compound, symmetry, case, functional, remark, result
periodic (101) heterostructure of rutile-structured TiO2 and SiO2, -, "sublayers of 2 and 1 cation planes, respectively, stress-free P21/c structure", r²SCAN+rVV10, not checked against measurements, effective coordination number of Si 5.8; largest displacement of Si from its ideal site 0.00 Å; largest displacement of O from its ideal site 0.17 Å
clean Al(111), -, "surface Al atom (bonded to 6 Al, and to F of the adsorbate; 0.4 Å above the adsorbate-free surface's top heavy atom; one of 2 alike) beside the adsorbed product of the step MoF6 → MoF5* + F*, adsorbed at a surface density of 0.91 × 10¹⁴ per cm²", r²SCAN ΔSCF on r²SCAN+rVV10 geometries, "its lab check passed, but had no case like this; the product may have lower forms", "core-level Al 2p3/2 binding energy (from the Fermi level, calibrated to one measured line) 73.28 eV; core-level Al 2p3/2 binding-energy shift (relative to the substrate's own line) 0.63 eV; initial-state part of the Al 2p3/2 shift (relative to the substrate's own line) 0.53 eV; final-state (screening) part of the Al 2p3/2 shift (relative to the substrate's own line) 0.10 eV"
gas-phase EI fragmentation pathway C5F10O + e⁻ → [(CF3)2CFCO]⁺ + CF3 + 2e⁻, -, parent molecule: perfluoro(3-methyl-2-butanone), ωB97M-V//ωB97X-D3(BJ), -, thermochemical threshold energy at 0 K 11.94 eV
gas-phase dissociation RhCp(OH2) → Rh(OH2) + Cp, -, -, PBE0-D3(BJ)//ωB97X-D3(BJ), not checked against measurements; a ground state's spin is unsure, bond dissociation energy at 0 K 3.41 eV
coincidence interface of Si-terminated CoSi2(111) with Al-terminated α-Al2O3(0001), -, "7:4 surface unit cells, twist angle 19.1°, in-plane strain in Al2O3 of 4.5% and 4.5%", RPBE, "the same calculation in r2SCAN missed its lab check; an idealized interface; the partner is strained, as a thick film wouldn't be", work of adhesion 0.30 J/m²
the gas-phase oxidative addition CuI + H2 → CuH2I, -, -, ωB97X-D3(BJ), "a species has a lower, rearranged form; the path may end in a higher isomer of the product; a species is a high-lying triplet, not what would really form", Hirshfeld charge on the Cu in the product 0.34 e
gaseous MoH, -, name: molybdenum monohydride, PBE0-D3(BJ)//ωB97X-D3(BJ), not checked against measurements; a ground state's spin is unsure, adiabatic electron affinity 0.35 eV; anion vertical detachment energy 0.36 eV
wurtzite AlN with Zn on 18.8% of the cation sites and compensating vacancies on 6.25% of the N sites, -, "stress-free, one quasi-random Al39Zn9N45 cell", GGA-PBEsol, the same calculation in r2SCAN+rVV10 missed its lab check, electromechanical coupling kt² 7.4 %
gaseous Co(hfac)2, -, hfac: hexafluoroacetylacetonato, ωB97M(2)//PBE0-D3(BJ), -, energy of the doublet relative to the quartet 10.3 kJ/mol
clean Si(001)-2×1 with −1.5% in-plane biaxial strain, -, "reaction P (second layer) + Si (top layer) → P (top layer) + Si (second layer) (direct exchange between the top two layers; the two bonded atoms swap places directly, with no adatom or vacancy to help), 2.29 nm² surface cell", transition-state theory on rev-vdW-DF2//r²SCAN+rVV10, not checked against measurements; a higher saddle may lie on the way; its electronic state is in doubt, log10 of the rate constant of crossing the barrier in s⁻¹ (400 °C) 4.2; log10 of the rate constant of crossing the barrier in s⁻¹ (600 °C) 6.3; log10 of the rate constant of crossing the barrier in s⁻¹ (800 °C) 7.6; log10 of the rate constant of crossing the barrier in s⁻¹ (1000 °C) 8.5
MoOCl2_ads on molybdenum (111), -, -, detailed balance with unit sticking on r²SCAN+rVV10//rev-vdW-DF2, the same calculation in rev-vdW-DF2 missed its lab check on binding energies, log10 of the desorption rate constant in s⁻¹ (200 °C) -53.5; log10 of the desorption rate constant in s⁻¹ (300 °C) -40.9; log10 of the desorption rate constant in s⁻¹ (400 °C) -32.1
clean Ru(0001), -, "S atom (bonded to 2 C, and to Ru of the surface) of intact adsorbed thiophene, adsorbed at a surface density of 0.99 × 10¹⁴ per cm²", PBEsol ΔSCF on r²SCAN+rVV10 geometries, "its lab check passed, but had no case like this; at best metastable, as a reacted form is lower", "core-level S 2p3/2 binding energy (from the Fermi level, calibrated to one measured line) 163.44 eV"
gas-phase dissociative ionization e⁻ + AcOtBu → CH3C(O)OC(CH3)2 + CH3⁺ + 2 e⁻, -, parent molecule: tert-butyl acetate, PBE0-D3(BJ)//ωB97X-D3(BJ), -, thermochemical threshold energy at 0 K 13.53 eV
CH3CHCHCCH adsorbed on Al/Ir-terminated IrAl(110), -, -, r²SCAN+rVV10//rev-vdW-DF2, the same calculation in rev-vdW-DF2 missed its lab check on binding energies, harmonic free energy of adsorption at 10 Pa (200 °C) -1.71 eV; harmonic free energy of adsorption at 10 Pa (300 °C) -1.39 eV; harmonic free energy of adsorption at 10 Pa (400 °C) -1.07 eV
clean (100) surface of TiN, -, "reaction HexSH → SH* + C6H13* (HexSH = hexanethiol), 1.16 nm² supercell", r²SCAN+rVV10, this method missed its lab check on barriers; crowded by its periodic images, activation barrier (from the adsorbed state) 0.96 eV; transition-state energy (relative to the separated reactants) -0.35 eV
the gas-phase dissociative ionization e⁻ + InMe2(OH) → InMe(OH) + CH3⁺ + 2 e⁻, -, -, CCSD(T)//ωB97X-D3(BJ), not checked against measurements, thermochemical threshold energy at 0 K 12.45 eV
non-crystalline HfO2, -, "reaction Hf-O + HF → Hf-F + H-O of one molecule with one Hf-O bond, at one 2.17 Å bond picked as typical, with the attacked Hf bonded to 7 O, and the leaving O to 4 Hf at angles of 101°, 106° and 130° to the bond, before the molecule comes", r²SCAN+rVV10, a learned potential made the glass, Bader charge of the attacked Hf 2.66 e; Bader charge of the leaving O -1.31 e
gas-phase dissociative ionization e⁻ + Mo(EtCp)(CO) → Mo(CO) + EtCp⁺ + 2 e⁻, -, -, PBE0-D3(BJ)//ωB97X-D3(BJ), not checked against measurements; a ground state's spin is unsure, thermochemical threshold energy at 0 K 11.80 eV
bare W(110), -, "surface W atom (bonded to H and 10 W, and to C of the adsorbate; level with the adsorbate-free surface's top heavy atom; one of 2 alike) beside the adsorbed product of the step SiMe3* → SiMe2* + Me* (earlier: SiMe3(NMe2) dissociates at its bond to NMe2), coverage 0.88 per nm²", RPBE ΔSCF on r²SCAN+rVV10 geometries, "its lab check passed, but had no case like this; the product may have lower forms", "core-level W 4f7/2 binding energy (from the Fermi level, calibrated to one measured line) 31.25 eV; core-level W 4f7/2 binding-energy shift (relative to the substrate's own line) -0.14 eV"
exit-channel complex of the gas-phase MoO2F2 + Si2H6 → MoH(O)2F + SiH3SiH2F ligand exchange, -, spin multiplicity 1, ωB97M-V//ωB97X-D3(BJ), not checked against measurements, enthalpy at 298 K relative to the separated reactants -23.9 kJ/mol
additional F atom in a-Ti35Al15N50, -, "averaged over cells, excluding ZPE", PBEsol on rescaled r²SCAN geometries, "not checked against measurements; the glass itself settled at a saddle, which makes this unsure; a most stable site has a host atom moved to another place, and a lower one may have been missed; for H in metallic glasses such barriers are mostly above the measured ones; a learned potential made the glass", activation energy of diffusion 2.59 eV
amorphous phase of In-Ga-Zn-O with 1:1:4 cation stoichiometry, -, "O atom (bonded to 1 Ga and 3 Zn; 3.91 Å from the defect) at interstitial H (charge +1; as a hydroxyl; nearest metals Zn at 2.3 Å, Zn at 2.5 Å, Zn at 2.5 Å, In at 2.6 Å and Ga at 2.7 Å)", LAK on r²SCAN geometries, such values missed their lab check; a learned potential made the glass, quadrupole coupling C_Q of ¹⁷O -2.68 MHz
zinc-blende InAs, F-43m, Sb on In's site, r²SCAN+rVV10, -, Bader charge of the Sb atom (defect charge +2) 0.61 e
O vacancy near the Al2O3-on-Si(001) interface after H addition to the defect, -, "0.2 Å into the amorphous Al2O3 from interface 1, the upper (001) face of Si against Al2O3", r²SCAN, one site in one model; its depth differs with its charge; the same calculation in HSE06 missed its lab check, transition level above valence band of Si (+1/-1) 0.60 eV